Calculated properties

Cu3Eu2Si5 (Ibam) / PBE+U / lattice constant a 10.11 Å / lattice constant b 11.67 Å / lattice constant c 5.850 Å
CoF4Mg (Cmmm) / LAK / largest spin moment on one atom 2.787 μB
ordered Hg0.25Zn0.75S (P3m1) / PBE (remark: doubtful) / mean electronic relative permittivity 6.930 / long-wavelength refractive index (mean over directions) 2.632
WMo3Se3Te5 (Pm), +1.5% biaxial strain in the (001) plane / PBE / density of states within about 0.4 eV of the Fermi level 0.332 states/eV per atom
F7Na2VZn (Imma) / PBE+U / lattice constant a 7.374 Å / lattice constant b 10.57 Å / lattice constant c 7.625 Å
NiY2O4 (I4/mmm) / WC / density of states within about 0.2 eV of the Fermi level 0.219 states/eV per atom / spin polarisation near the Fermi level -36.60 % / largest spin moment on one atom 0.524 μB
PtY2Zn (P4/mmm), +1% biaxial strain in the (001) plane / BLYP / density of states within about 0.2 eV of the Fermi level 0.619 states/eV per atom / mean Fermi velocity 4.754 10⁵ m/s / energy relative to the unstrained cell 1.881 meV/atom / mean in-plane stress, positive in tension 1.339 GPa
NaNCO (R3m) / r2SCAN (remark: without LO-TO splitting) / top optical phonon 2274 cm-1
EuN2Sn (P3m1) / MACE-MPA-0 (machine-learned potential) / energy of formation -0.28 eV/atom
ordered In0.5Ga0.5P (R3m), -2% biaxial strain in the (0001) plane / PBE / strain normal to the (0001) plane 0.994 %
CoMn3 (Cmmm) / PBE (remark: doubtful) / net moment 0.87 μB/atom
La2AgPbSb4 (P-4m2) / PET-OMAD-S (machine-learned potential) / energy of formation -0.59 eV/atom
defect chalcopyrite cadmium gallium selenide (I-4), -1% biaxial strain in the (001) plane / HSE06@PBE / calculated band gap 2.26 eV; vs measured: unstrained CdGa2Se4 (I-4): band gap 2.43 eV (single crystal, photoelectric measurements)
Cd4GeN8Si3 (P1), on the lattice of Zn4Si3GeN8 / r2SCAN / mean electron mass 0.35 m_e
CoGe4Pt3 (Pm) / SevenNet-l3i5 (machine-learned potential) / volume 15.9 Å³/atom
Ge2Hg3MgSe8 (C2), +1.6% biaxial strain in the (001) plane, other dimensions held / HSE06 / calculated band gap 1.26 eV
Ag2K3O2Rb3 (Pmmm) / PBE / calculated smallest direct gap 0.186 eV
Li2CrF6 (P42/mnm), +1% uniaxial strain along [001] / PBEsol / mean transverse strain -0.207 %
ordered Sn0.5Ge0.5 (P6_3mc), +1.6% uniaxial strain along [11-20] / LDA / energy relative to the unstrained cell 2.139 meV/atom / uniaxial stress, positive in tension 1.524 GPa
cubic indium arsenide (F-43m), +1.5% uniaxial strain along [111] / PBE0 / calculated smallest direct gap 0.393 eV; vs measured: unstrained InAs (sphalerite, F-43m): band gap 0.36 eV (at Γ)
AlFeLa2O6 (C2/m) / optB88-vdW / largest spin moment on one atom 3.951 μB
HfN3Ta2 (P-3m1) / r2SCAN / density of states within about 0.2 eV of the Fermi level 0.355 states/eV per atom
MgO2Sn, atomically thin sheet / PBE / mean distance to the nearest neighbour 2.066 Å / height between the outermost atoms 1.475 Å / lattice constant a 3.936 Å / mean distance from the Mg site to its 4 nearest neighbours 1.999 Å
CoNi3Si8 (Pmmm) / PBEsol / longest distance from Co to its first shell of neighbours 2.310 Å